{"compound": "Ru(10-10) (clean surface)", "system": "ordered monolayer of the thiol C4H10S (R-SH → RS* + ½ H2, R = butyl), surface density 3.49 molecules per nm², 2 in each cell", "method": "optB88-vdW on rev-vdW-DF2 geometries", "remark": "not checked against measurements", "average reaction energy per adsorbate (uncoated surface and gas as reference, negative = favourable) [eV]": -2.65}
{"compound": "HfF4(-111)", "system": "ligand transfer F* + Si(CH3)4 → CH3* + SiF(CH3)3, which hands CH3 to a top Hf atom (originally bonded to 6 F), 1.78 nm² cell", "method": "RPBE//r2SCAN+rVV10", "remark": "not checked against measurements", "binding energy of the reactant on the surface before reaction (negative if bound) [eV]": 0.64, "reaction energy at infinite separation of both reactants and products [eV]": 0.81, "ΔE from separated reactants to adsorbed products, prior to desorption [eV]": 1.57, "desorption energy of the gaseous reaction product [eV]": -0.76}
{"compound": "hydroxylated α-cristobalite SiO2(101) (single silanols, 4.9 OH/nm²)", "system": "reaction O-H* + Ti(C5Me5)(OMe)3 → O-Ti(OMe)3* + C5Me5H (first ligand exchange), 1.63 nm² supercell", "method": "HSE06-D3(BJ)//r2SCAN+rVV10 with a ωB97M-V cluster correction", "remark": "not checked against measurements", "reactant E_ad (negative for exothermic adsorption) [eV]": -1.34, "energy of reaction ΔE_r (reactants and products both separated) [eV]": -0.78, "reaction energy ΔE_r before product desorption, referenced to the separated reactants [eV]": -0.84, "ΔE for desorption of the volatile product [eV]": 0.05}
{"compound": "HfZrO4", "space_group": "Pc", "system": "Y on Zr's site next to interstitial H, polar orthorhombic phase, Hf and Zr in alternate (001) planes, charge +1, spin 1/2, about C1 symmetry, nucleus: Hf with 7 O at 2.09 to 2.26 Å, 2.1 Å from the atom with the most spin", "method": "r2SCAN on HSE06 geometries", "remark": "a lower, rearranged state exists", "spin-up minus spin-down electron count in the atom's Voronoi cell [electrons]": -0.010}
{"compound": "N at a Σ = 5 (001) twist boundary in fcc Ir", "system": "1 solute atom per 0.74 nm²", "method": "r2SCAN", "remark": "only its sign was checked against measurements", "Rice-Wang change in work of separation per solute atom, solute left in its as-cleaved position (negative if embrittling) [eV]": -1.38, "change in work of separation per unit area (solute left in its as-cleaved position) [J/m^2]": -0.30}
{"compound": "aqueous conversion of [FeBr(H2O)5]⁺ (octahedral, quintet) to [FeBr(H2O)4]⁺ (trigonal bipyramidal, quintet)", "system": "reaction balanced with liquid water", "method": "PBE0-D3(BJ)/SMD//B3LYP-D4 with no outer waters", "remark": "not checked against measurements", "standard Gibbs free energy change at 25 °C [kJ/mol]": 6.3}
{"compound": "cluster of 6 Sb atoms on the bare RuAl(110) surface", "system": "unreacted with the surface", "method": "r2SCAN+rVV10", "remark": "this method missed its lab check; the slab's magnetism may be an artefact", "E(heaped or upright) − E(flat-lying) [eV]": 2.73}
{"compound": "single Mg atom on free-standing ML 1H-WSe2 with a pair of nearest-neighbour vacant Se columns", "method": "HSE06+rVV10 on r2SCAN+rVV10 geometries", "remark": "not checked against measurements; leaving the opening costs more", "permeation barrier across the sheet, referenced to the lowest-energy site [eV]": 1.98}
{"compound": "Al(C2H5)(CH3O)* → Al(CH3O)* + C2H5* step on Al-terminated D0₂₃ ZrAl3(110)", "method": "rev-vdW-DF2", "r(Al···C) of the scissile bond in the transition structure [Å]": 2.52, "ν‡ (magnitude of the imaginary frequency, fixed slab) [cm^-1]": 67, "Q_ads^TS (Bader, net) [e]": -1.12, "ZPE correction to E_a,fwd [eV]": -0.04}
{"compound": "ferromagnetic Ni(100) slab with one Mg-for-Ni substitution 3.4 Å below the surface", "method": "r2SCAN+rVV10 on rescaled rev-vdW-DF2 geometries", "remark": "the same calculation in rev-vdW-DF2 missed its lab check on pure metals", "substitution energy of Mg for Ni relative to solid Mg and ferromagnetic bulk Ni [eV]": 0.07, "energy of segregation from the corresponding site 5.2 Å deep to this site (negative if favorable) [eV]": 0.01}
{"compound": "Si–Si acid hydrolysis of SiH(SiH3)F-SiH3 (silicon cluster model, aqueous, with H3O⁺)", "system": "with 3 extra explicit water molecules and 1 M etchant, via a direct route with no adduct, other than the lowest route identified", "method": "PBE0-D3(BJ)/SMD//B3LYP-D4", "remark": "this method missed its lab check; probably too high, as the hydronium must stay beside the bond", "ΔG‡(25 °C, largest rise from reactants or any earlier minimum) [kJ/mol]": 159.6}
{"compound": "the product complex of the gas-phase ligand exchange MoOF4 + Zn(C2H5)2 → MoO(C2H5)F3 + Zn(C2H5)F", "system": "singlet", "method": "r2SCAN-D4//ωB97X-D3(BJ)", "remark": "not checked against measurements", "relative enthalpy at 298 K (vs. separated reactants) [kJ/mol]": -97.3}
{"compound": "bare (111)-oriented Cu", "system": "band of the rock of CH2 bonded to C and S (mixed with the rock of CH3 bonded to C; one mode per cell) at the reacting site after the step EtSH → SEt* + H* (EtSH dissociates at a bond to H), cell area 0.9 nm²", "method": "r2SCAN+rVV10", "remark": "not checked against measurements; the product may have lower forms", "infrared band strength per cell for out-of-plane polarisation [km/mol]": 1.1}
{"compound": "Cl-terminated m-HfO2(-111) (9.2 Cl nm⁻²)", "system": "reaction Hf* + 4 Cl* + 2 NH3(g) → Hf vacancy + HfCl2(NH2)2(g) + 2 HCl(g) at a top Hf atom (originally bonded to 4 O and 3 Cl), 1.31 nm² surface cell", "method": "r2SCAN+rVV10", "remark": "this method missed its lab check on which materials etch; includes the strain of a crowded layer; may include a rearrangement of the surface", "overall reaction energy per removed atom [eV]": 3.44}
{"compound": "acid-promoted hydrolysis of the Ge–N linkage in GeF3-NHGe(OH)3, a molecular model of surface-oxidised germanium nitride, by H3O⁺ in the aqueous phase", "system": "with 3 extra explicit water molecules and 1 M etchant, via an associative route", "method": "ωB97M-V/SMD//B3LYP-D4", "remark": "this method missed its lab check; probably too high, as the hydronium must stay beside the bond", "ΔG of adduct intermediate IM4 with respect to the separate reactants at 25 °C [kJ/mol]": -39.2, "Gibbs free energy of the fifth transition state (Ge–N bond cleavage) relative to the separated reactants at 25 °C [kJ/mol]": 13.5, "Gibbs free energy of the product complex relative to the separated reactants at 25 °C [kJ/mol]": -38.1}
{"compound": "m-ZrO2", "system": "Mg_Zr–C_O center, ground-state configuration in each charge state", "method": "r2SCAN", "remark": "not checked against measurements", "minimum principal component of the elastic dipole tensor, charge state +2, Fermi level at the valence band maximum (positive for expansion) [eV]": -2.2, "middle eigenvalue of the elastic dipole tensor, charge state +2, E_F at the valence band maximum (positive for lattice expansion) [eV]": 0.5, "largest eigenvalue of the defect force-dipole tensor at charge +2, with the Fermi level at the valence band edge (positive when the defect expands the lattice) [eV]": 3.8}